Simulation summary

| Formula | Symmetry | Case | Theory | Result |
|---|---|---|---|---|
| A15 Zr3Sn | - | - | WC | mean density of states in a window of roughly ±0.2 eV centred on EF 1.419 states/eV per atom |
| BaNiSn2 | R-3m, rhombohedral | fixed BaPdSn2 cell | GAM | mean density of states in a window of roughly ±0.2 eV centred on EF 0.424 states/eV per atom; average vF 4.841 10⁵ m/s |